Simulation summary

cubic Si [#227], uniaxial deformation normal to the (111) planes, Poisson effect suppressed by RPBE => true stress at 1.2% elongation 2.16 GPa, true stress at 3% elongation 5.19 GPa, true stress at 6% elongation 9.64 GPa, true stress at 9% elongation 13.2 GPa, true stress at 12% elongation 15.9 GPa, true stress at 15% elongation 17.6 GPa
GaAs [F-43m], ordered alloy with Cd on 1 of 8 Ga sites, neutral Ga7CdAs8 cell of symmetry F-43m, in tension along [111], other stresses relaxed by GGA-PBEsol => true stress at 1% elongation 0.90 GPa, true stress at 2.5% elongation 2.27 GPa, true stress at 5% elongation 4.57 GPa, true stress at 7.5% elongation 6.81 GPa, true stress at 10% elongation 8.87 GPa, true stress at 12.5% elongation 10.5 GPa
cubic Mo [#229], uniaxial deformation normal to the (100) planes, Poisson effect suppressed by GGA-PBEsol => true stress at 1.2% elongation 5.76 GPa, true stress at 3% elongation 13.5 GPa, true stress at 6% elongation 24.4 GPa, true stress at 9% elongation 32.8 GPa
NiAl [Pm-3m], under a constant hydrostatic pressure of 8 GPa, in tension along [100], other stresses relaxed, stress and strain counted from the hydrostatic state by GGA-PBEsol => true stress at 30% elongation 22.2 GPa, true stress at 32.5% elongation 26.0 GPa, true stress at 35% elongation 29.9 GPa, true stress at 37.5% elongation 33.6 GPa
aluminum nitride (AlN) [#186], ordered alloy formed by replacing 1 out of every 8 Al atoms with B, wurtzite, charge-neutral Al7BN8 supercell, space group P3m1, uniaxial tension along [0001], other stress components relaxed by RPBE => true stress at 8.8% elongation 24.6 GPa